{"formula": "indium bromide In₃Br₄", "sg": "Pm3̄m", "case": "(3 1 0) facet", "xc": "r²SCAN+rVV10", "γ_surf [J m-2]": 0.05}
{"formula": "Zr2CN", "sg": "C2/m", "case": "(31-1) surface", "xc": "r2SCAN", "workfunction [eV]": 2.65}
{"formula": "BiF₄H₁₂N₃Pb₃Te₄", "sg": "P3m1", "xc": "HSE06", "calculated VBM–CBM gap [eV]": 0.56}
{"formula": "intermetallic PtCuBe₂", "sg": "Fm3̄m", "case": "spin-orbit: if heavy", "xc": "the Boltzmann equation for a metal (on r²SCAN's electron-phonon coupling, with PBEsol's spin-orbit correction)", "phonon contribution to the electrical resistivity at 300 K at the r2SCAN level, with any spin-orbit coupling (SOC) correction included [μΩ-cm]": 8.64, "r2SCAN electron-phonon resistivity at 300 K in the lowest-resistivity direction, including any SOC correction [μΩ-cm]": 8.64, "maximum-to-minimum directional resistivity ratio from r2SCAN with any spin-orbit coupling correction": 1.00, "electron MFP at 300 K (r²SCAN, incl. SOC correction if any) [nm]": 9.1, "Drude transport lifetime τ_tr at T = 300 K [fs]": 7.8, "r2SCAN resistivity of a square wire of width 8 nm at 300 K, including any spin-orbit correction [μΩ-cm]": 18.6}